HSE06//r2SCAN+rVV10 run on initially clean Si(111)-(2×2) adatom–rest-atom surface after adsorption of 3.9 Cl atoms per nm², reaction Cl(g) → Cl(surface), 1.53 nm² cell (remark: r2SCAN+rVV10 missed its lab check on metals) finished: mean reaction energy (from zero up to this coverage) = -3.99 eV